Calculated properties

r²SCAN + spin-orbit coupling run on Y3ScO6 [R-3, #148], holes (remark: The holes are so heavy that they may hop rather than move in bands, which the calculation assumes) finished: absolute Seebeck coefficient S(T = 300 K) at doping level N = 1e+18 cm⁻³ = 778 uV/K, absolute Seebeck coefficient S(T = 300 K) at doping level N = 1e+19 cm⁻³ = 580 uV/K, absolute Seebeck coefficient S(T = 300 K) at doping level N = 1e+20 cm⁻³ = 382 uV/K, absolute Seebeck coefficient S(T = 300 K) at doping level N = 1e+21 cm⁻³ = 190 uV/K
HSE06 + spin-orbit coupling run on Sr3GaN3 [P63/m], holes finished: absolute Seebeck coefficient S(T = 300 K) at doping level N = 1e+18 cm⁻³ = 686 uV/K, absolute Seebeck coefficient S(T = 300 K) at doping level N = 1e+19 cm⁻³ = 488 uV/K, absolute Seebeck coefficient S(T = 300 K) at doping level N = 1e+20 cm⁻³ = 292 uV/K, absolute Seebeck coefficient S(T = 300 K) at doping level N = 1e+21 cm⁻³ = 116 uV/K
HSE06 + spin-orbit coupling run on CaZnSi [P63/mmc], electrons finished: absolute Seebeck coefficient S(T = 300 K) at doping level N = 1e+18 cm⁻³ = -23 uV/K, absolute Seebeck coefficient S(T = 300 K) at doping level N = 1e+19 cm⁻³ = -25 uV/K, absolute Seebeck coefficient S(T = 300 K) at doping level N = 1e+20 cm⁻³ = -39 uV/K, absolute Seebeck coefficient S(T = 300 K) at doping level N = 1e+21 cm⁻³ = -57 uV/K
r²SCAN + spin-orbit coupling run on LaYO3 [Ibca, #73], holes (remark: The holes are so heavy that they may hop rather than move in bands, which the calculation assumes) finished: absolute Seebeck coefficient S(T = 300 K) at doping level N = 1e+18 cm⁻³ = 722 uV/K, absolute Seebeck coefficient S(T = 300 K) at doping level N = 1e+19 cm⁻³ = 524 uV/K, absolute Seebeck coefficient S(T = 300 K) at doping level N = 1e+20 cm⁻³ = 327 uV/K, absolute Seebeck coefficient S(T = 300 K) at doping level N = 1e+21 cm⁻³ = 139 uV/K
r²SCAN + spin-orbit coupling run on marcasite-type FeP2 [Pnnm], holes (remark: The undoped crystal's own electrons and holes change the coefficient by 10 μV/K or more up to 10¹⁹ per cm³ at 600 K and up to 10²⁰ at 900 K, and the second set's often at heavier doping and lower temperature too. Those values, of which some even have their sign reversed, hang on the gap, and on giving electrons and holes the same relaxation time. r2SCAN usually makes a gap too narrow. HSE06 gives these bands a gap of 1.54 eV) finished: absolute Seebeck coefficient S(T = 300 K) at doping level N = 1e+18 cm⁻³ = 722 uV/K, absolute Seebeck coefficient S(T = 300 K) at doping level N = 1e+19 cm⁻³ = 524 uV/K, absolute Seebeck coefficient S(T = 300 K) at doping level N = 1e+20 cm⁻³ = 330 uV/K, absolute Seebeck coefficient S(T = 300 K) at doping level N = 1e+21 cm⁻³ = 160 uV/K
r²SCAN + spin-orbit coupling run on BaCa2BiAs [P4mm], holes finished: absolute Seebeck coefficient S(T = 300 K) at doping level N = 1e+18 cm⁻³ = 531 uV/K, absolute Seebeck coefficient S(T = 300 K) at doping level N = 1e+19 cm⁻³ = 335 uV/K, absolute Seebeck coefficient S(T = 300 K) at doping level N = 1e+20 cm⁻³ = 156 uV/K, absolute Seebeck coefficient S(T = 300 K) at doping level N = 1e+21 cm⁻³ = 60 uV/K
HSE06 + spin-orbit coupling run on Hf3ZrO8 [P1, #1], electrons finished: absolute Seebeck coefficient S(T = 300 K) at doping level N = 1e+18 cm⁻³ = -647 uV/K, absolute Seebeck coefficient S(T = 300 K) at doping level N = 1e+19 cm⁻³ = -450 uV/K, absolute Seebeck coefficient S(T = 300 K) at doping level N = 1e+20 cm⁻³ = -262 uV/K, absolute Seebeck coefficient S(T = 300 K) at doping level N = 1e+21 cm⁻³ = -111 uV/K
r²SCAN + spin-orbit coupling run on CsSnPS4 [Pnma, #62], electrons finished: absolute Seebeck coefficient S(T = 300 K) at doping level N = 1e+18 cm⁻³ = -613 uV/K, absolute Seebeck coefficient S(T = 300 K) at doping level N = 1e+19 cm⁻³ = -416 uV/K, absolute Seebeck coefficient S(T = 300 K) at doping level N = 1e+20 cm⁻³ = -221 uV/K, absolute Seebeck coefficient S(T = 300 K) at doping level N = 1e+21 cm⁻³ = -44 uV/K
HSE06 + spin-orbit coupling run on vacancy-ordered double perovskite Cs2SnCl6 [Fm-3m], holes finished: absolute Seebeck coefficient S(T = 300 K) at doping level N = 1e+18 cm⁻³ = 726 uV/K, absolute Seebeck coefficient S(T = 300 K) at doping level N = 1e+19 cm⁻³ = 528 uV/K, absolute Seebeck coefficient S(T = 300 K) at doping level N = 1e+20 cm⁻³ = 331 uV/K, absolute Seebeck coefficient S(T = 300 K) at doping level N = 1e+21 cm⁻³ = 144 uV/K
r²SCAN + spin-orbit coupling run on Sr8Sb4OF2 [I4/mmm, #139], holes finished: absolute Seebeck coefficient S(T = 300 K) at doping level N = 1e+18 cm⁻³ = 424 uV/K, absolute Seebeck coefficient S(T = 300 K) at doping level N = 1e+19 cm⁻³ = 228 uV/K, absolute Seebeck coefficient S(T = 300 K) at doping level N = 1e+20 cm⁻³ = 80 uV/K, absolute Seebeck coefficient S(T = 300 K) at doping level N = 1e+21 cm⁻³ = 36 uV/K
HSE06 + spin-orbit coupling run on tetragonal PtS, holes finished: absolute Seebeck coefficient S(T = 300 K) at doping level N = 1e+18 cm⁻³ = 463 uV/K, absolute Seebeck coefficient S(T = 300 K) at doping level N = 1e+19 cm⁻³ = 271 uV/K, absolute Seebeck coefficient S(T = 300 K) at doping level N = 1e+20 cm⁻³ = 128 uV/K, absolute Seebeck coefficient S(T = 300 K) at doping level N = 1e+21 cm⁻³ = 72 uV/K
HSE06 + spin-orbit coupling run on scheelite-type AgIO4, holes finished: absolute Seebeck coefficient S(T = 300 K) at doping level N = 1e+18 cm⁻³ = 738 uV/K, absolute Seebeck coefficient S(T = 300 K) at doping level N = 1e+19 cm⁻³ = 539 uV/K, absolute Seebeck coefficient S(T = 300 K) at doping level N = 1e+20 cm⁻³ = 341 uV/K, absolute Seebeck coefficient S(T = 300 K) at doping level N = 1e+21 cm⁻³ = 145 uV/K
HSE06 + spin-orbit coupling run on Sr4V2O9 [P-3c1, #165], holes (remark: The holes are so heavy that they may hop rather than move in bands, which the calculation assumes) finished: absolute Seebeck coefficient S(T = 300 K) at doping level N = 1e+18 cm⁻³ = 840 uV/K, absolute Seebeck coefficient S(T = 300 K) at doping level N = 1e+19 cm⁻³ = 641 uV/K, absolute Seebeck coefficient S(T = 300 K) at doping level N = 1e+20 cm⁻³ = 442 uV/K, absolute Seebeck coefficient S(T = 300 K) at doping level N = 1e+21 cm⁻³ = 240 uV/K
HSE06 + spin-orbit coupling run on Ca4O3F2 [C2/m, #12], holes finished: absolute Seebeck coefficient S(T = 300 K) at doping level N = 1e+18 cm⁻³ = 668 uV/K, absolute Seebeck coefficient S(T = 300 K) at doping level N = 1e+19 cm⁻³ = 470 uV/K, absolute Seebeck coefficient S(T = 300 K) at doping level N = 1e+20 cm⁻³ = 276 uV/K, absolute Seebeck coefficient S(T = 300 K) at doping level N = 1e+21 cm⁻³ = 119 uV/K
r²SCAN + spin-orbit coupling run on Cd3Te2Se [Cc], electrons finished: absolute Seebeck coefficient S(T = 300 K) at doping level N = 1e+18 cm⁻³ = -194 uV/K, absolute Seebeck coefficient S(T = 300 K) at doping level N = 1e+19 cm⁻³ = -63 uV/K
r²SCAN + spin-orbit coupling run on SrY2O4 [Cmcm, #63], electrons finished: absolute Seebeck coefficient S(T = 300 K) at doping level N = 1e+18 cm⁻³ = -463 uV/K, absolute Seebeck coefficient S(T = 300 K) at doping level N = 1e+19 cm⁻³ = -269 uV/K, absolute Seebeck coefficient S(T = 300 K) at doping level N = 1e+20 cm⁻³ = -103 uV/K, absolute Seebeck coefficient S(T = 300 K) at doping level N = 1e+21 cm⁻³ = -25 uV/K
HSE06 + spin-orbit coupling run on C10H14B2CdCl4N2O4 [P-1, #2], electrons finished: absolute Seebeck coefficient S(T = 300 K) at doping level N = 1e+18 cm⁻³ = -629 uV/K, absolute Seebeck coefficient S(T = 300 K) at doping level N = 1e+19 cm⁻³ = -431 uV/K, absolute Seebeck coefficient S(T = 300 K) at doping level N = 1e+20 cm⁻³ = -234 uV/K, absolute Seebeck coefficient S(T = 300 K) at doping level N = 1e+21 cm⁻³ = -64 uV/K
r²SCAN + spin-orbit coupling run on Ag2GeTeS2 [Imm2, #44], electrons (remark: The undoped crystal's own electrons and holes change the coefficient by 10 μV/K or more up to 10¹⁸ per cm³ at 600 K and up to 10¹⁹ at 900 K, and the second set's often at heavier doping and lower temperature too. Those values hang on the gap, and on giving electrons and holes the same relaxation time. r2SCAN usually makes a gap too narrow. HSE06 gives these bands a gap of 0.97 eV) finished: absolute Seebeck coefficient S(T = 300 K) at doping level N = 1e+18 cm⁻³ = -255 uV/K, absolute Seebeck coefficient S(T = 300 K) at doping level N = 1e+19 cm⁻³ = -123 uV/K, absolute Seebeck coefficient S(T = 300 K) at doping level N = 1e+20 cm⁻³ = -96 uV/K, absolute Seebeck coefficient S(T = 300 K) at doping level N = 1e+21 cm⁻³ = -24 uV/K
HSE06 + spin-orbit coupling run on Ti(SeO3)2 [P21/c, #14], electrons finished: absolute Seebeck coefficient S(T = 300 K) at doping level N = 1e+18 cm⁻³ = -645 uV/K, absolute Seebeck coefficient S(T = 300 K) at doping level N = 1e+19 cm⁻³ = -448 uV/K, absolute Seebeck coefficient S(T = 300 K) at doping level N = 1e+20 cm⁻³ = -261 uV/K, absolute Seebeck coefficient S(T = 300 K) at doping level N = 1e+21 cm⁻³ = -116 uV/K
HSE06 + spin-orbit coupling run on InTa(PO4)2 [C2/m, #12], electrons finished: absolute Seebeck coefficient S(T = 300 K) at doping level N = 1e+18 cm⁻³ = -604 uV/K, absolute Seebeck coefficient S(T = 300 K) at doping level N = 1e+19 cm⁻³ = -407 uV/K, absolute Seebeck coefficient S(T = 300 K) at doping level N = 1e+20 cm⁻³ = -223 uV/K, absolute Seebeck coefficient S(T = 300 K) at doping level N = 1e+21 cm⁻³ = -84 uV/K
r²SCAN + spin-orbit coupling run on Li3SbO4 [P2/c], holes finished: absolute Seebeck coefficient S(T = 300 K) at doping level N = 1e+18 cm⁻³ = 758 uV/K, absolute Seebeck coefficient S(T = 300 K) at doping level N = 1e+19 cm⁻³ = 560 uV/K, absolute Seebeck coefficient S(T = 300 K) at doping level N = 1e+20 cm⁻³ = 363 uV/K, absolute Seebeck coefficient S(T = 300 K) at doping level N = 1e+21 cm⁻³ = 177 uV/K
r²SCAN + spin-orbit coupling run on barium tetragermanate-type BaSi4O9 [P321, #150], electrons finished: absolute Seebeck coefficient S(T = 300 K) at doping level N = 1e+18 cm⁻³ = -447 uV/K, absolute Seebeck coefficient S(T = 300 K) at doping level N = 1e+19 cm⁻³ = -254 uV/K, absolute Seebeck coefficient S(T = 300 K) at doping level N = 1e+20 cm⁻³ = -97 uV/K, absolute Seebeck coefficient S(T = 300 K) at doping level N = 1e+21 cm⁻³ = -40 uV/K
r²SCAN + spin-orbit coupling run on SrAs2O6 [P63/mcm], holes (remark: The holes are so heavy that they may hop rather than move in bands, which the calculation assumes) finished: absolute Seebeck coefficient S(T = 300 K) at doping level N = 1e+18 cm⁻³ = 807 uV/K, absolute Seebeck coefficient S(T = 300 K) at doping level N = 1e+19 cm⁻³ = 609 uV/K, absolute Seebeck coefficient S(T = 300 K) at doping level N = 1e+20 cm⁻³ = 411 uV/K, absolute Seebeck coefficient S(T = 300 K) at doping level N = 1e+21 cm⁻³ = 218 uV/K
r²SCAN + spin-orbit coupling run on costibite CoSbS, electrons (remark: The undoped crystal's own electrons and holes change the coefficient by 10 μV/K or more up to 10²⁰ per cm³ at 300 K, up to 10²⁰ at 600 K and up to 10²¹ at 900 K, and the second set's often at heavier doping and lower temperature too. Those values, of which some even have their sign reversed, hang on the overlap, and on giving electrons and holes the same relaxation time. r2SCAN can close a real gap. HSE06 gives these bands a gap of 0.58 eV) finished: absolute Seebeck coefficient S(T = 300 K) at doping level N = 1e+18 cm⁻³ = 20 uV/K, absolute Seebeck coefficient S(T = 300 K) at doping level N = 1e+19 cm⁻³ = 7 uV/K, absolute Seebeck coefficient S(T = 300 K) at doping level N = 1e+20 cm⁻³ = -86 uV/K, absolute Seebeck coefficient S(T = 300 K) at doping level N = 1e+21 cm⁻³ = -55 uV/K